Computed values

Task: estimate the Boltzmann transport with scattering in proportion to the density of states (r2SCAN's bands fitted to HSE06's, with spin-orbit coupling) result for tetragonal Cu2CdSiS4 [I-42m, no. 121] (temperature: 600, bands: hse06, doping: 21).
Answer: thermoelectric power for 10²¹ holes/cm³ at 600 K assuming a relaxation time inversely proportional to the density of states 94 μV/K